Simulation summary

Brittle cleavage on a (10-10) plane containing an interstitial hydrogen layer in aluminum nitride (AlN) (P63mc, no. 186) (wurtzite-type, 2 H per planar primitive cell (12.95 at./nm²), electrically neutral cell, fracture through the 1.79 Å gap between atomic planes, Al and N in the outermost layer of each face) was studied in DFT-r2SCAN (remark: the guests' form in the crystal is probably only metastable), where its rigid separation energy (at a rigid opening of 0.25 Å) equals 0.451 J/m², its rigid separation energy (at a rigid opening of 0.45 Å) equals 1.111 J/m², its rigid separation energy (at a rigid opening of 0.65 Å) equals 1.790 J/m², its rigid separation energy (at a rigid opening of 0.9 Å) equals 2.536 J/m², its rigid separation energy (at a rigid opening of 1.4 Å) equals 3.546 J/m² and its rigid separation energy (at a rigid opening of 2.2 Å) equals 4.229 J/m².